* gas-phase dissociative electron attachment e⁻ + BF3(NHMe2) → BF2(NHMe2)⁻ (as loosely held pieces) + F: ωB97M-V//ωB97X-D3(BJ) (remark: not checked against measurements) thermochemical threshold at 0 K 6.86 eV
* antipolar o-ZrO₂ (Pbca) with 6.25% of cation sites occupied by Y and 6.25% by Nb, in-plane cell vectors of the polar phase's (001) plane scaled by 0% biaxial strain, own orientation of lowest energy, one special quasi-random Zr₂₈Y₂Nb₂O₆₄ cell: r2SCAN+rVV10 (remark: not checked against measurements) energy relative to the polar orthorhombic Pca2_1 film -12.0 meV per formula unit
* aqueous cleavage of the Si-Cl bond of Si(OSiH3)3-Cl (a cluster model of SiO2 with leftover Cl) by HF, direct reaction in 1 M etchant without forming an adduct, 3 extra explicit solvent waters: B3LYP-D4/C-PCM (remark: this method missed its lab check) Gibbs free energy at 25 °C of the upper point relative to the lower point (points taken from the ωB97M-V barrier) 64.1 kJ/mol
* Si(nPr)Cl3 adsorbed on bare Mo(110), associative (non-dissociative) adsorption at 0.89 nm⁻²: rev-vdW-DF2 (remark: the same calculation in r2SCAN+rVV10 missed its lab check; at best metastable, as a reacted form is lower in r2SCAN+rVV10) Ead (negative values indicate attraction to the surface) -0.89 eV
* gas-phase reaction BiH2(nPr) → BiH + C3H8: transition-state theory on ωB97M(2)//PBE0-D3(BJ) (remark: not checked against measurements; the products need a change of spin) log10 of the high-pressure-limit unimolecular rate constant k∞ in s⁻¹ at 200 °C -3.1, log10 of the high-pressure-limit unimolecular rate constant k∞ in s⁻¹ at 300 °C -0.2, log10 of the high-pressure-limit unimolecular rate constant k∞ in s⁻¹ at 400 °C 1.8
* gaseous RhCl(OH)⁻, triplet, anion of: chloro(hydroxo)rhodium: ωB97X-D3(BJ) ω_1 (harmonic, 6 modes in ascending order) 111 cm^-1, ω_2 (harmonic, 6 modes in ascending order) 119 cm^-1, ω_3 (harmonic, 6 modes in ascending order) 288 cm^-1, ω_4 (harmonic, 6 modes in ascending order) 498 cm^-1, ω_5 (harmonic, 6 modes in ascending order) 612 cm^-1, ω_6 (harmonic, 6 modes in ascending order) 3916 cm^-1
* reaction HfF₄(PH₃)(g) + e⁻ → HfF₃(PH₃)⁺(g) + F⁻(g) + e⁻: ωB97M-V//ωB97X-D3(BJ) (remark: not checked against measurements) thermochemical threshold at 0 K 9.71 eV
* the gas-phase reaction HfCp(NMe2)3 + H2O → HfCp(NMe2)2(OH) + HNMe2: CCSD(T)//PBE0-D3(BJ) (remark: not checked against measurements) reaction enthalpy change, ΔH_rxn (298 K) -56.0 kJ/mol
* gaseous RuCl2(CO)4⁺, doublet, cation of: tetracarbonyldichlororuthenium: ωB97X-D3(BJ) Ru–Cl interatomic distance (central atom to ligand) 2.387 Å, center-to-ligand d_min(Ru–C) 1.931 Å, longest Ru–C distance from the central atom to a ligand 2.007 Å, min ∠C-Ru-C 92 deg, widest C–Ru–C angle 175 deg, smallest C–Ru–Cl bond angle 88 deg
* amorphous Si₃N₄ film surface with NH₂ and NH site densities of 4.3 and 4.3 nm⁻², respectively, reaction N-H* + BCl3 → N-BCl2* + HCl, 1.16 nm² slab cell, gas phase at 10 Pa: transition-state theory on rev-vdW-DF2//r2SCAN+rVV10 (remark: this method missed its lab check on sticking probabilities; its edge-sharing tetrahedra may be unusually reactive; one patch of a glass that a learned potential made; the slab has a lower form) base-10 logarithm of the reactive sticking coefficient, 250 °C 0.0
* hydrogenated amorphous silicon carbide (SiC:H) with 42% H (modelled as Si40C44H60), reaction Si-H + HCl → Si-Cl + H2 of one molecule with one Si-H bond, at one 1.49 Å bond picked for a low transition state, with the attacked Si bonded to 1 H and 3 C, and the leaving H to 1 Si: transition-state theory on r2SCAN+rVV10 (remark: not checked against measurements; the glass is a bond-switching model; may be several orders of magnitude too high; no tunnelling or back reaction) log10(k/s⁻¹) at 25 °C, with the molecule already next to the bond -1.5, log10 of the number of reactions per bond per second at 25 °C when equilibrated with the gas at 1 bar -6.3
* bare WC(0001), ending in W, surface C atom (bonded to 6 W; 1.4 Å below the surface's top heavy atom; one of 12 alike): r2SCAN on r2SCAN+rVV10 geometries ground-state Bader charge of C -1.40 e, final-state Bader charge of C, including the core-hole charge -1.51 e
* monoclinic (P21/c) ZrO2 with Y on 6.25% of the cation sites, Ti on 3.12% of the cation sites and compensating vacancies on 1.56% of the O sites, stress-free, one quasi-random Zr29Y2TiO63 cell: DFT-HSE06 (remark: not checked against measurements) minimum pseudocubic lattice parameter 5.173 Å, bpc (apc ≤ bpc ≤ cpc) 5.202 Å, longest edge of the pseudocubic cell 5.326 Å
* alpha-quartz silica, pair made of an arsenic dopant on a silicon site and fluorine in an interstitial position, charge -1, spin 1/2, about C1 symmetry, nucleus: Si with 4 O at 1.59 to 1.63 Å, 3.04 Å from the atom with the most spin: r2SCAN on HSE06 geometries (remark: this charge is never the stable one; the isotropic part lacks core polarization) isotropic hyperfine constant a(²⁹Si) 8.61 MHz, anisotropic part b of the silicon-29 hyperfine interaction (where A∥ = a + 2b) 0.59 MHz
* a-InZnO (In:Zn = 1:3), Zn atom (bonded to 5 O at 2.00 to 2.17 Å), undefected host, quenched structure no. 3: DFT-r2SCAN (remark: such values missed their lab check; a learned potential made the glass) QCC C_Q for Zn-67 -3.9 MHz, EFG asymmetry parameter η 0.85
* EtSH adsorbed on hydroxylated α-Al2O3(0001), with 15.3 bridging OH per nm², associative (non-dissociative) adsorption at 0.73 nm⁻²: RPA+rSE@PBEsol//r2SCAN+rVV10 (remark: not checked against measurements) Ead (negative values indicate attraction to the surface) -0.51 eV